Computed values

formula; symmetry; case; functional; remark; result
free-standing (001) slab of polar orthorhombic (Pca21) Hf0.5Zr0.5O2 with 6 cation layers; -; polar axis c, Hf and Zr in alternate planes, with 1 × (F⁻ added on the positive face and O replaced by F on the negative face) per 26 Å² cell; PBEsol on r2SCAN+rVV10 geometries; "not checked against measurements; rough, as the bare film leaves this phase"; energy change ΔE on adding charges to the faces of the bare film by uptake of HF and loss of H2O (per pair, negative when favoured) -1.275 eV
boron interstitial close to the amorphous SiO2/amorphous InGaZnO4 interface; -; 0.6 Å into the amorphous SiO2 from interface 2, bonded to 3 O at charge +3, bonded to 3 O at charge +1; HSE06; one site in one model; "total spin magnetic moment (q = +1) 0.00 Bohr magnetons; shortest bond length of the B atom, to O, charge state +1 1.357 Å; atomic charge of B in the intrinsic atomic orbital basis, charge state +1 0.64 e"
the intermediate in the aqueous cleavage of the Ti-N bond of Ti(NH2)3-NHTi(NH2)3 (a cluster model of a nitrogen-rich nitride of Ti) by HF with H3O⁺; -; "3 further explicit waters, etchant at 1 mol/L, its parts already together, a path on which the metal first binds the new group; at this point: with the bond whole and a new group other than water on the metal"; B3LYP-D4/C-PCM; -; length of the Ti–N bond to the leaving group 2.117 Å
monoclinic ZrO2; P2_1/c, No. 14; calcium on the zirconium site complexed with tantalum on the zirconium site, charge -2, spin 1/2, about C1 symmetry, nucleus: Zr with 7 O at 1.98 to 2.34 Å, 3.9 Å from the atom with the most spin; PBEsol on HSE06 geometries; "hardly checked against measurements for such a metal; the isotropic part lacks core polarization"; anisotropic component (A∥ − A_iso)/2 of the ⁹¹Zr hyperfine tensor 1.99 MHz
ordered Ga0.875Al0.125As; F-43m, No. 216; platinum on the aluminum site, an ordered alloy; DD-RSH-CAM; -; PL band width W(300 K) for electron capture by the 0 state 0.19 eV
GaN; P6_3mc, No. 186; primary N recoil, wurtzite structure, bonded to 4 Ga, 192-atom cell at 0 K, kicked about 3° off [10-10], 59° from pointing at a bonded neighbour, on a line that passes 0.5 Å from the Ga atom 3.7 Å ahead, one trajectory after a recoil of 20.6 eV; r2SCAN molecular dynamics; -; "potential energy relative to the perfect crystal at 292.6 fs 13.43 eV; potential energy relative to the perfect crystal at 439.21 fs 12.48 eV"
monolayer MoS2; -; one impact of a neutral 50 eV Ar atom, incident at 75° from the normal, on a line that passes 1.74 Å from S at the top and 1.81 Å from S at the top, slab at 0 K, depths below the host's highest atom, negative above it; r2SCAN molecular dynamics; one trajectory, not a mean; "kinetic energy of the projectile at t = 26 fs 49.53 eV; kinetic energy of the projectile at t = 30.2 fs 49.45 eV; kinetic energy of the projectile at t = 44.6 fs 45.45 eV; kinetic energy of the projectile at t = 51.6 fs 46.42 eV; kinetic energy of the projectile at t = 77.8 fs 44.92 eV; kinetic energy of the projectile at t = 99.6 fs 46.53 eV"
bare (10-10) face of beta-Si3N4; -; "surface N atom (bonded to 2 Si, and to Zn of the adsorbate; level with the adsorbate-free surface's top heavy atom; one of 2 alike) beside intact adsorbed ZnEt2, coverage 0.76 per nm²"; HSE06 ΔSCF on r2SCAN+rVV10 geometries; "its lab check passed, but had no case like this; at best metastable, as a reacted form is lower"; "N 1s BE (vs. E_vac of the adsorbate-free surface, one-point calibration to experiment) 401.52 eV; N 1s chemical shift referenced to the substrate's own N 1s line -2.07 eV"
bare (001) surface of C54-TiSi2; -; C atom (bonded to 3 H and F) of intact adsorbed CH3F, coverage 0.64 per nm²; RPBE ΔSCF on r2SCAN+rVV10 geometries; "not checked against measurements; the thin slab distorts; the surface is metastable, as it has a lower form"; ΔBE(C 1s) vs. C bonded to 3 H and F in CH3F(g) (adsorbate-free surface work function added) -2.47 eV
hafnium on the silicon site near the interface of o-Hf0.5Zr0.5O2(100) on a-SiO2; -; 2.1 Å into the amorphous SiO2 from interface 2, at a site bonded to 4 O; HISS; "one site in one model; a metastable level in HSE06; includes a wider rearrangement of the stack; not converged with the cell's size; the same calculation in HSE06 missed its lab check"; (+1/0) charge transition level above the VBM of orthorhombic Hf0.5Zr0.5O2 2.30 eV
thermal ALD of Ir on Ir(100) from Ir(MeCp)(cod), then H2O; -; doses: 10 Pa for 2 s then 100 Pa for 10 s, with 5 s purges, cod: 1,5-cyclooctadiene; a mean-field microkinetic model on rev-vdW-DF2 (worse than guessing on published processes); "this model missed its lab check; the model has no sink for the precursor's carbon, so any that stays limits growth; self-limited growth"; "net growth per cycle (GPC) of Ir at 300 °C 1.5 atoms/nm²; net growth per cycle (GPC) of Ir at 400 °C 1.3 atoms/nm²"
Mo; Im-3m, No. 229; cleavage along a (100) plane decorated with He interstitials, 2.52 He per nm² or 1 per 4 primitive cells of the plane, neutral cell, cut between atomic planes 1.58 Å apart; r2SCAN; r2SCAN probably overstates the clean faces' magnetism; "largest site magnetic moment with the two halves pulled rigidly apart by 2.2 Å 0.58 Bohr magnetons; largest local moment μ_max in the unrelaxed, widely separated halves 0.64 Bohr magnetons"